With DFT (r2SCAN), we obtain for ErP (Fm-3m) an absorption of a small sphere in water (400 to 700 nm) of 12 μm²/μm³ and an absorption of a small sphere in water (700 to 1350 nm) of 4.3 μm²/μm³.
Calculations on AgTe (C2/m) with r²SCAN+rVV10 yield an absorption of a small sphere in water (400 to 700 nm) of 18 μm²/μm³ and an absorption of a small sphere in water (700 to 1350 nm) of 6.4 μm²/μm³.
With DFT (r2SCAN), we obtain for BaMgGe (P4/nmm) an absorption of a small sphere in water (400 to 700 nm) of 11 μm²/μm³ and an absorption of a small sphere in water (700 to 1350 nm) of 1.7 μm²/μm³.
Calculations on Hf4SnPN2 (P-6m2) with DFT (r2SCAN) yield an absorption of a small sphere in water (400 to 700 nm) of 14 μm²/μm³ and an absorption of a small sphere in water (700 to 1350 nm) of 5.2 μm²/μm³.
Calculations on YScNi2Al4 (Amm2) with DFT (r2SCAN) yield an absorption of a small sphere in water (400 to 700 nm) of 18 μm²/μm³ and an absorption of a small sphere in water (700 to 1350 nm) of 4.8 μm²/μm³.
With DFT (r2SCAN), we obtain for YPd2GaSi (P4/nmm) an absorption of a small sphere in water (400 to 700 nm) of 30 μm²/μm³ and an absorption of a small sphere in water (700 to 1350 nm) of 5.5 μm²/μm³.
Calculations on Ti2RhPd2 (Cmcm) with DFT (r2SCAN) yield an absorption of a small sphere in water (400 to 700 nm) of 7.3 μm²/μm³ and an absorption of a small sphere in water (700 to 1350 nm) of 6.5 μm²/μm³.
Calculations on Y6CO2N3 (C2/m) with DFT (r2SCAN) yield an absorption of a small sphere in water (400 to 700 nm) of 12 μm²/μm³ and an absorption of a small sphere in water (700 to 1350 nm) of 22 μm²/μm³.
Calculations on Sc2MgZr4 (Cmmm) with DFT (r2SCAN) yield an absorption of a small sphere in water (400 to 700 nm) of 16 μm²/μm³ and an absorption of a small sphere in water (700 to 1350 nm) of 5.0 μm²/μm³.
With DFT (r2SCAN), we obtain for La2MnAgN (P4/mmm) an absorption of a small sphere in water (400 to 700 nm) of 24 μm²/μm³ and an absorption of a small sphere in water (700 to 1350 nm) of 8.8 μm²/μm³.
With r²SCAN+rVV10, we obtain for LaYSe2 (R-3m) an absorption of a small sphere in water (400 to 700 nm) of 45 μm²/μm³ and an absorption of a small sphere in water (700 to 1350 nm) of 11 μm²/μm³.
With DFT (r2SCAN), we obtain for TaNi12Si3 (P4/mmm) an absorption of a small sphere in water (400 to 700 nm) of 14 μm²/μm³ and an absorption of a small sphere in water (700 to 1350 nm) of 2.6 μm²/μm³.
Calculations on Ti5Ni4Ir (P4/mmm) with DFT (r2SCAN) yield an absorption of a small sphere in water (400 to 700 nm) of 11 μm²/μm³ and an absorption of a small sphere in water (700 to 1350 nm) of 7.0 μm²/μm³.
Calculations on Th4OsRhTe2 (P2/m) with r²SCAN+rVV10 yield an absorption of a small sphere in water (400 to 700 nm) of 11 μm²/μm³ and an absorption of a small sphere in water (700 to 1350 nm) of 6.0 μm²/μm³.
Calculations on SrIr6SiAs3 (P-6m2) with DFT (r2SCAN) yield an absorption of a small sphere in water (400 to 700 nm) of 10 μm²/μm³ and an absorption of a small sphere in water (700 to 1350 nm) of 5.5 μm²/μm³.
With DFT (r2SCAN), we obtain for Ba2AuGa (P21/m) an absorption of a small sphere in water (400 to 700 nm) of 28 μm²/μm³ and an absorption of a small sphere in water (700 to 1350 nm) of 7.3 μm²/μm³.
With DFT (r2SCAN), we obtain for SrZn11Ga (C2/m) an absorption of a small sphere in water (400 to 700 nm) of 7.4 μm²/μm³ and an absorption of a small sphere in water (700 to 1350 nm) of 2.3 μm²/μm³.
With r²SCAN+rVV10, we obtain for Tl2PbS2 (P-3m1) an absorption of a small sphere in water (400 to 700 nm) of 7.1 μm²/μm³ and an absorption of a small sphere in water (700 to 1350 nm) of 0.88 μm²/μm³.
Calculations on Pt5Au3 (Pmmm) with DFT (r2SCAN) yield an absorption of a small sphere in water (400 to 700 nm) of 17 μm²/μm³ and an absorption of a small sphere in water (700 to 1350 nm) of 3.0 μm²/μm³.
With DFT (r2SCAN), we obtain for TiNi6Cu (P4/mmm) an absorption of a small sphere in water (400 to 700 nm) of 10 μm²/μm³ and an absorption of a small sphere in water (700 to 1350 nm) of 3.2 μm²/μm³.
With DFT (r2SCAN), we obtain for MgZn5Ga8 (I-4) an absorption of a small sphere in water (400 to 700 nm) of 5.5 μm²/μm³ and an absorption of a small sphere in water (700 to 1350 nm) of 1.7 μm²/μm³.
Calculations on Pd8Zn2Si (Immm) with DFT (r2SCAN) yield an absorption of a small sphere in water (400 to 700 nm) of 18 μm²/μm³ and an absorption of a small sphere in water (700 to 1350 nm) of 4.4 μm²/μm³.
With DFT (r2SCAN), we obtain for Sr2RhPtN (P4/mmm) an absorption of a small sphere in water (400 to 700 nm) of 21 μm²/μm³ and an absorption of a small sphere in water (700 to 1350 nm) of 5.4 μm²/μm³.
Calculations on Ti6Bi2As (P-62m) with DFT (r2SCAN) yield an absorption of a small sphere in water (400 to 700 nm) of 16 μm²/μm³ and an absorption of a small sphere in water (700 to 1350 nm) of 4.0 μm²/μm³.
Calculations on La8NiAg2 (C2/m) with DFT (r2SCAN) yield an absorption of a small sphere in water (400 to 700 nm) of 18 μm²/μm³ and an absorption of a small sphere in water (700 to 1350 nm) of 3.7 μm²/μm³.
With DFT (r2SCAN), we obtain for Sr2Ir3InGa4 (P-4m2) an absorption of a small sphere in water (400 to 700 nm) of 19 μm²/μm³ and an absorption of a small sphere in water (700 to 1350 nm) of 5.3 μm²/μm³.
Calculations on Li2TiIr2ZnGa2 (P-4m2) with DFT (r2SCAN) yield an absorption of a small sphere in water (400 to 700 nm) of 11 μm²/μm³ and an absorption of a small sphere in water (700 to 1350 nm) of 7.5 μm²/μm³.
Calculations on La2Pd4Ge3Si (P-4m2) with DFT (r2SCAN) yield an absorption of a small sphere in water (400 to 700 nm) of 25 μm²/μm³ and an absorption of a small sphere in water (700 to 1350 nm) of 6.7 μm²/μm³.
Calculations on Ca3Ag2Ge4 (C2/m) with DFT (r2SCAN) yield an absorption of a small sphere in water (400 to 700 nm) of 13 μm²/μm³ and an absorption of a small sphere in water (700 to 1350 nm) of 7.3 μm²/μm³.
Calculations on Sc6Al2CO (Fm-3m) with DFT (r2SCAN) yield an absorption of a small sphere in water (400 to 700 nm) of 13 μm²/μm³ and an absorption of a small sphere in water (700 to 1350 nm) of 3.3 μm²/μm³.
Calculations on SmPd2As2 (I4/mmm) with DFT (r2SCAN) yield an absorption of a small sphere in water (400 to 700 nm) of 18 μm²/μm³ and an absorption of a small sphere in water (700 to 1350 nm) of 6.4 μm²/μm³.
With r²SCAN+rVV10, we obtain for AgCu2GaTe4 (I-42m) an absorption of a small sphere in water (400 to 700 nm) of 9.1 μm²/μm³ and an absorption of a small sphere in water (700 to 1350 nm) of 27 μm²/μm³.